We ran r2SCAN+rVV10 on a free-standing (100) film of 3 cation layers cut from β (C2/m) Ga2O3 (indexed on a 12.2 × 3.0 × 5.8 Å cell, bare) (remark: not checked against measurements) and found that its longitudinal surface stress along the 3.04 Å edge of the surface cell (negative if compressive) is 2.33 N/m, its surface stress τ transverse to the 3.04 Å unit-cell edge (τ > 0 tensile) is 2.72 N/m and its shear surface stress along the 3.04 Å cell edge (absolute value) is 0.00 N/m.